Simulation summary

| crystal | case | theory | remark | result |
|---|---|---|---|---|
| wurtzite AlN with 16.7% B on the cation sublattice | (0001)-oriented film at -3% biaxial strain, single Al40B8N48 special quasirandom structure | HSE06 on r2SCAN+rVV10 geometries | this method missed its lab check | calculated bandgap (counting any defect levels) 5.48 eV |
| rs-GaN with 4.17 cation% Mg and 4.17 cation% Zr | cell and ions relaxed to zero stress, single Ga44Mg2Zr2N48 SQS cell | DFT (r2SCAN) | the same calculation in HSE06 missed its lab check | calculated bandgap (counting any defect levels) 1.24 eV |
| single-layer ZrS2 capped with an oppositely oriented SnS2 monolayer in the AbC AcB arrangement | stacking order: bottom → top, anions: uppercase, in-plane lattices: strained to match | HSE06 on r2SCAN+rVV10 geometries | not checked against measurements | calculated bandgap 1.99 eV |
| polar orthorhombic (Pca21) HfO2 with Ba on 3.12% of the cation sites and compensating vacancies on 1.56% of the O sites | in-plane cell vectors of the polar phase's (111) plane scaled by 0% biaxial strain, own orientation of lowest energy, one special quasi-random Hf31BaO63 cell | HSE06 on r2SCAN+rVV10 geometries | not checked against measurements | calculated bandgap (counting any defect levels) 5.58 eV |
| polar orthorhombic (Pca21) HfO2 with Sc on 12.5% of the cation sites and compensating vacancies on 3.12% of the O sites | (111)-oriented film at -2% biaxial strain, single Hf28Sc4O62 special quasirandom structure | HSE06 on r2SCAN+rVV10 geometries | not checked against measurements | calculated bandgap (counting any defect levels) 5.53 eV |
| w-AlN with 6.25% Hf and 2.08% compensating vacancies on the cation sublattice | (0001)-oriented film at +3% biaxial strain, single Al44Hf3N48 special quasirandom structure | DFT (LDA) | the same calculation in HSE06 missed its lab check | calculated bandgap (counting any defect levels) 2.71 eV |
| polar orthorhombic (Pca21) ZrO2 with Gd on 6.25% of the cation sites, Ge on 3.12% of the cation sites and compensating vacancies on 1.56% of the O sites | stress-free, one quasi-random Zr29Gd2GeO63 cell | hybrid DFT (HSE06) | not checked against measurements; 4f levels left out | calculated bandgap (counting any defect levels) 5.24 eV |
| polar o-phase ZrO2:Ge (12.5% of cations) with the Ge atoms clustered on neighbouring sites | fully relaxed Zr28Ge4O64 supercell | HSE06 on r2SCAN+rVV10 geometries | not checked against measurements | calculated bandgap (counting any defect levels) 5.33 eV |
| polar orthorhombic (Pca21) HfO2 with Sr on 3.12% of the cation sites and compensating vacancies on 1.56% of the O sites | (111)-oriented film at +3% biaxial strain, single Hf31SrO63 special quasirandom structure | HSE06 on r2SCAN+rVV10 geometries | not checked against measurements | calculated bandgap (counting any defect levels) 5.34 eV |
| B3-type Al0.67Sc0.33N with La at 12.5% cation-site occupancy | cell and ions relaxed to zero stress, single Al26Sc16La6N48 SQS cell | DFT-PBEsol | the same calculation in HSE06 missed its lab check | calculated bandgap (counting any defect levels) 2.09 eV |
| rutile-type TiO2 with 4 substitutional Al on the Ti sublattice and 2 vacancies on the O sublattice per 12-formula-unit cell | one quasi-random cell, stress-free, space group Pm | r2SCAN+rVV10 | not checked against measurements | calculated bandgap 2.49 eV |
| monoclinic (P21/c) ZrO2 with La on 12.5% of the cation sites and compensating vacancies on 3.12% of the O sites, with the dopants filling adjacent cation planes in turn, normal to the polar phase's c axis | stress-free, Zr28La4O62 cell | HSE06 on r2SCAN+rVV10 geometries | not checked against measurements | calculated bandgap (counting any defect levels) 5.29 eV |
| wurtzite ZnO with 33.3% Cd on the cation sublattice | zero stress, one Zn32Cd16O48 SQS supercell, best unconstrained minimum-energy path found for switching 48 f.u. | HSE06 on r2SCAN+rVV10 geometries | - | calculated bandgap (at the transition state) 1.89 eV |
| wurtzite ZnO with 41.7% Mg on the cation sublattice | cell and ions relaxed to zero stress, single Zn28Mg20O48 SQS cell | DFT-PBEsol | the same calculation in HSE06 missed its lab check | calculated bandgap (counting any defect levels) 1.65 eV |
| Y,Sc-codoped polar orthorhombic (Pca2_1) Hf0.5Zr0.5O2 with Y on 3.12% and Sc on 3.12% of the cation sites and compensating vacancies on 1.56% of the O sites | cell and ions relaxed to zero stress, single Hf15Zr15YScO63 SQS cell | DFT (LDA) | not checked against measurements | calculated bandgap (counting any defect levels) 3.46 eV |
| rhombohedral perovskite praseodymium orthoaluminate | - | DD-PBE0 on r2SCAN+rVV10 geometries | 4f levels left out | calculated bandgap 5.75 eV |